DFT results

Task: estimate the r2SCAN+rVV10//rev-vdW-DF2 result for CH₃I/Pt(111) (remark: the same calculation in rev-vdW-DF2 missed its lab check on binding energies).
Answer: Gibbs adsorption energy within the harmonic approximation at 200 °C and 10 Pa -0.12 eV, Gibbs adsorption energy within the harmonic approximation at 300 °C and 10 Pa 0.11 eV and Gibbs adsorption energy within the harmonic approximation at 400 °C and 10 Pa 0.33 eV

Q: What does RPBE//rev-vdW-DF2 give for AlCp adsorbed on Al-terminated NiAl(100) (remark: the same calculation in rev-vdW-DF2 missed its lab check on binding energies; an adsorbate's ring lies on the surface, and has nearly left its metal)?
A: The Gibbs adsorption energy within the harmonic approximation at 200 °C and 10 Pa is -0.04 eV, the Gibbs adsorption energy within the harmonic approximation at 300 °C and 10 Pa is 0.24 eV and the Gibbs adsorption energy within the harmonic approximation at 400 °C and 10 Pa is 0.53 eV.

Task: estimate the optB88-vdW//rev-vdW-DF2 result for SiCl2I2 adsorbed on Si-terminated HfSi(210) (axes b < c < a) (remark: the same calculation in rev-vdW-DF2 missed its lab check on binding energies; a pose with a barely broken bond is lower; some starts fell apart, so it may be short-lived).
Answer: Gibbs adsorption energy within the harmonic approximation at 200 °C and 10 Pa -1.09 eV, Gibbs adsorption energy within the harmonic approximation at 300 °C and 10 Pa -0.82 eV and Gibbs adsorption energy within the harmonic approximation at 400 °C and 10 Pa -0.56 eV

Q: What does r2SCAN+rVV10//rev-vdW-DF2 give for BH₂OC(CF₃)(CHC(CF₃)(O))(ads) on Ir(111) (remark: the same calculation in rev-vdW-DF2 missed its lab check on binding energies; a bond is so stretched that an adsorbate may be little more than its pieces; a lower, chelated state may have been missed; some starts fell apart, so it may be short-lived)?
A: The Gibbs adsorption energy within the harmonic approximation at 200 °C and 10 Pa is -1.65 eV, the Gibbs adsorption energy within the harmonic approximation at 300 °C and 10 Pa is -1.34 eV and the Gibbs adsorption energy within the harmonic approximation at 400 °C and 10 Pa is -1.04 eV.